GGA-PBEsol gives InGaPSb [R3m] a lattice constant a of 4.239 Å, a lattice constant c of 20.74 Å, a density of 5.206 g/cm³, a mean distance to the nearest neighbour of 2.476 Å and a shortest distance between two atoms of 2.354 Å.